1. hexagonal Pd₆ZnTa (P6̄m2): PET-OMat-S (machine-learned potential) bulk modulus 181 GPa
2. tetragonal ordered Mg₀.₆Hg₀.₄S (I4̄m2): PET-MAD-S 1.6 (machine-learned potential) volume 24.0 Å³ per atom
3. monoclinic C₆H₆N₂O₄Se (Cc): AK13 computed smallest direct gap 3.198 eV
4. AlNi2Cu5 (C2/m), at 5 GPa: r²SCAN density of states within about 0.2 eV of the Fermi level 0.371 states/eV per atom
5. cubic Hf₃SbN (Pm3̄m): r²SCAN+rVV10 volume 17.5 Å³ per atom
6. rhombohedral Sc₂MgGeO₆ (R3): DSH computed smallest direct gap 7.406 eV
7. In3GaAl2Sb5P (Cm), on the lattice of In3GaAl2As5P: LDA hole mass (harmonic mean over directions) 0.163 m_e
8. monoclinic Sn₃GaAg₂Ca₂ (Cm), at p = 0.5 GPa: SG4 density of states within about 0.2 eV of the Fermi level 0.396 states/eV per atom
9. SiSe2 (P21/c), -2% uniaxial strain along [010]: PBE0-1/3 computed smallest direct gap 4.495 eV
10. rhombohedral In₂Si₅ (R3̄m): GGA-PBEsol volume 18.9 Å³ per atom
11. YAu2Zn5 (Immm), +1.5% biaxial strain in the (001) plane, other dimensions held: GGA-PBEsol density of states within about 0.2 eV of the Fermi level 0.368 states/eV per atom, energy relative to the unstrained cell 4.201 meV/atom, mean in-plane stress, positive in tension 2.756 GPa
12. monoclinic GaIn₅Sb₃As₃ (Cm): WC (remark: doubtful: it includes the strain energy of another functional's geometry) formation energy -0.12 eV per atom
13. CO₂-III: PBEsol+D3 hole mass (harmonic mean over directions) 3.327 m_e
14. Ta5Rh (Cmmm), +2% uniaxial strain along [100]: BEEF-vdW computed band gap 0.00 eV
15. tetragonal Ag₂Pd₅Te (I4mm), -1.2% [001] uniaxial strain: HISS computed band gap 0.00 eV
16. Y5NiTe4 (I4/m): WC volume 26.9 Å³ per atom